Calculated properties

We ran LDA on the (10-10) facet of Hf3C2N (P-3m1, trigonal) (t_film = 11.2 Å) (remark: doubtful: it includes the strain energy of another functional's geometry) and found that its surface energy is 4.34 J/m².

When a (110) film of MnBiO4 (manganese bismuth oxide) (≈8-Å-thick layer with the outermost O substituted by Se, indices in the ordered crystal's lattice basis) is calculated with LDA, the magnetic moment is 0.56 μB per atom.

When a Se_i (q = 0) center in Hf3TiSe8 (hafnium titanium selenide) (R-3m, rhombohedral) (24-atom supercell, elemental reference states) is calculated with vdW-DF-cx (remark: doubtful: it includes the strain energy of another functional's geometry), the formation energy is 1.72 eV.

When the (010) facet of intermetallic NbRhNi (Amm2, orthorhombic) (t_film = 3.6 Å) is calculated with PBEsol, the surface energy is 2.69 J/m².